## Mg2Al2S3Te2 [P-3m1]
MACE-MPA-0+D3(BJ) (machine-learned potential) results
elastic modulus C44: 10.67 GPa
isotropic Poisson ratio (VRH): 0.294

## ScPd2Ga [P63/mmc]
MACE-MPA-0 (machine-learned potential) results
elastic modulus C44: 28.59 GPa
isotropic Poisson ratio (VRH): 0.354
aggregate compressional wave velocity VP: 4.538 km s⁻¹
isotropic aggregate VS: 2.157 km s⁻¹
Debye temperature derived from elastic moduli: 277.8 K

## Hf2BTe [R-3m]
PET-OMat-S (machine-learned potential) results
elastic modulus C44: 87.69 GPa
isotropic Poisson ratio (VRH): 0.227
aggregate compressional wave velocity VP: 4.590 km s⁻¹
isotropic aggregate VS: 2.727 km s⁻¹
Debye temperature derived from elastic moduli: 337.4 K

## MgScHf2N [P4/mmm]
PET-MAD-S 1.6 (machine-learned potential) results
elastic modulus C44: 83.41 GPa
isotropic Poisson ratio (VRH): 0.251
aggregate compressional wave velocity VP: 4.960 km s⁻¹
isotropic aggregate VS: 2.859 km s⁻¹
Debye temperature derived from elastic moduli: 362.4 K

## ordered InSb0.5P0.5 [P-4m2]
DFT-LDA results
elastic modulus C44: 32.13 GPa
isotropic Poisson ratio (VRH): 0.304
Vickers hardness HV from an empirical formula: 3.821 GPa
aggregate compressional wave velocity VP: 4.053 km s⁻¹
isotropic aggregate VS: 2.151 km s⁻¹
Debye temperature derived from elastic moduli: 232.9 K

## Ti5WGa2 [I4/mmm]
DFT (PBEsol) results
elastic modulus C44: 80.25 GPa
isotropic Poisson ratio (VRH): 0.333
aggregate compressional wave velocity VP: 5.350 km s⁻¹
isotropic aggregate VS: 2.680 km s⁻¹
Debye temperature derived from elastic moduli: 357.9 K

## Pb4Sn2SeTe5 [P3m1]
MACE-MPA-0 (machine-learned potential) results
elastic modulus C44: 26.10 GPa
isotropic Poisson ratio (VRH): 0.279
aggregate compressional wave velocity VP: 2.895 km s⁻¹
isotropic aggregate VS: 1.603 km s⁻¹
Debye temperature derived from elastic moduli: 164.7 K

## RuCu5 [R32]
PET-OMAD-S (machine-learned potential) results
elastic modulus C44: 45.15 GPa
isotropic Poisson ratio (VRH): 0.353
aggregate compressional wave velocity VP: 5.118 km s⁻¹
isotropic aggregate VS: 2.437 km s⁻¹
Debye temperature derived from elastic moduli: 358.5 K